* Y5SnS4 [I4/m], (100) surface, 13.3 Å film: r²SCAN+D3(BJ)-ATM work function 2.75 eV
* Al2Pd4TiHf [P-6m2, no. 187], (11-20) surface plane, t_film = 10.6 Å: DFT-HSE06 (remark: doubtful: it includes the strain energy of another functional's geometry) surface energy per unit area 1.88 J m⁻²
* Nb3V3Pt2 [R32], (10-10) surface, 8.1 Å film: DFT-r2SCAN calculated bandgap energy 0.00 eV
* Sc4FeBi [C2/c], (001) surface, 10.3 Å film: DFT-HSE06 (remark: doubtful: it includes the strain energy of another functional's geometry) surface energy per unit area 1.33 J m⁻²
* β-MnNi: MS1 electronic density of states near the Fermi level (within about 0.4 eV) 0.468 states/eV per atom, spin polarization near the Fermi level -32.12 %, largest local magnetic moment (spin contribution) 3.829 μB
* PtYP [P-6m2, no. 187], (11-20) surface plane, t_film = 10.2 Å: WC electronic density of states near the Fermi level (within about 0.2 eV) 0.348 states/eV per atom
* AlCoRh2 [P3m1, no. 156], (11-20) surface plane, t_film = 8.0 Å: DFT-r2SCAN work function 4.41 eV
* InRbSeS [P2/m, no. 10]: MN15 (remark: doubtful: it includes the strain energy of another functional's geometry) enthalpy of mixing ΔH_mix from the R-3m end members RbInS2 and RbInSe2 15.90 meV/atom
* Zn4Y8Ge4AsN15 [Cm, no. 8]: GW (G₀W₀@r²SCAN) calculated maximum gap around the Fermi energy 1.911 eV, calculated E_LUMO − E_HOMO 1.911 eV
* Ti2NbSi2C5 [P3m1, no. 156], N-for-C substitution (N_C) (next to 3 Si and 1 Ti), 1 of 15 replaced: DFT-r2SCAN ΔE_sub -1.14 eV
* TaW5Mo4 [P4/mmm], (110) surface, 8.9 Å film: BEEF-vdW work function 4.89 eV
* ZnPd2LaMg [I-4m2, no. 119], neutral Mg antisite on the Zn site (Mg_Zn), 25-atom supercell: DFT-PBEsol electronic density of states near the Fermi level (within about 0.4 eV) 0.493 states/eV per atom
* Al9NbTi2 [Immm, no. 71], (001) surface plane, t_film = 17.2 Å: HSE12s work function 4.44 eV
* Ga2In3As3Sb2 [Imm2, no. 44]: PET-MAD-S 1.6 (machine-learned potential) bulk modulus 52 GPa
* Ca2MgNi4Sb3 [P-4m2], Mn substituting for Mg, 1 in 4: DFT-r2SCAN electronic density of states near the Fermi level (within about 0.4 eV) 0.537 states/eV per atom, spin polarization near the Fermi level -0.03 %, total spin moment ms of the cell 3.992 μB, largest local magnetic moment (spin contribution) 3.821 μB
* La2Zr2O5Te2 [I4/mmm]: SevenNet-0 (machine-learned potential) bulk modulus 73 GPa
* ReW2NbSe8 [Imm2, no. 44], neutral W vacancy (V_W), 24-site supercell, all Δμ = 0 relative to the elemental phases: rVV10 defect formation energy 3.81 eV
* β-KP2SbSe6 [P2_1, no. 4], neutral Se vacancy (V_Se) (site 3 of 6), 40-site supercell, all Δμ = 0 relative to the elemental phases: DFT (LDA) (remark: doubtful: it includes the strain energy of another functional's geometry) defect formation energy 0.88 eV
* Mg2SrN2 [P4mm, no. 99]: PBE0@PBE calculated maximum gap around the Fermi energy 2.818 eV, calculated E_LUMO − E_HOMO 2.818 eV
* Ti2LaKO6 [C2/m, no. 12]: DFT-r2SCAN lattice constant a 11.40 Å, b 5.413 Å, cell length c 5.903 Å
* Al5P4Sb [I-4, no. 82], (100) surface plane, t_film = 17.7 Å: r²SCAN+rVV10 E_vac − E_VBM 5.21 eV
* GaInBP3 [Imm2, no. 44], neutral In antisite on the Ga site (In_Ga), 30-site supercell, all Δμ = 0 relative to the elemental phases: DFT-r2SCAN defect formation energy 0.85 eV
* BaRhTeO6 [P312]: DFT-r2SCAN lattice constant a 5.234 Å, cell length c 5.814 Å, mass per unit volume 5.584 g/cc, average nearest-neighbor distance ⟨dNN⟩ 2.033 Å, minimum atomic pair distance r_min 1.944 Å
* In2MnS2Se2 [Cm, no. 8], Bi-for-Mn substitution (Bi_Mn), 1 of 4 replaced: DFT-PBEsol ΔE_sub 0.87 eV
* AlB2-type chromium diboride [P6/mmm, no. 191], Sc-for-Cr substitution (Sc_Cr), 1 of 8 replaced: r²SCAN+rVV10 electronic density of states near the Fermi level (within about 0.4 eV) 0.357 states/eV per atom, spin polarization near the Fermi level 58.73 %, total spin moment ms of the cell 13.31 μB, largest local magnetic moment (spin contribution) 2.028 μB
* Ru2YGeSi [I4mm, no. 107], (100) surface plane, t_film = 4.2 Å: optB88-vdW calculated bandgap energy 0.00 eV
* ZnCdMg2O4 [I-42m, no. 121], (100) surface plane, t_film = 9.4 Å: DFT (LDA) (remark: doubtful: it includes the strain energy of another functional's geometry) surface energy per unit area 2.59 J m⁻²
* Ga2Se2Te [I41md], S substituting for Se, 1 in 12: DFT-r2SCAN lattice constant a 7.322 Å, cell length c 10.76 Å, mean dopant-site bond length (CN = 3) 2.338 Å, volumetric strain based on volume per atom -1.024 %
* boron monoselenide (BSe), Ga-for-B substitution (Ga_B) in a sheet, 1 of 32 replaced: DFT-r2SCAN electron affinity 2.74 eV
* magnesium sesquicarbide (Mg2C3) [Pnnm, no. 58], Re-for-Mg substitution (Re_Mg), 6.25% Re-doped: DFT-PBEsol calculated E_LUMO − E_HOMO 0.000 eV
* Zn3TlInSe6 [R3]: DFT-PBEsol mass per unit volume 5.942 g/cc, average nearest-neighbor distance ⟨dNN⟩ 2.472 Å, lattice constant a 6.940 Å, cell length c 19.88 Å, average bond length from In to its 4 closest atoms 2.598 Å, average bond length from Tl to its 4 closest atoms 2.661 Å
* VNiO4 [C2/m, no. 12], (001) surface plane, t_film = 12.0 Å: DFT-HSE06 E_vac − E_VBM 7.83 eV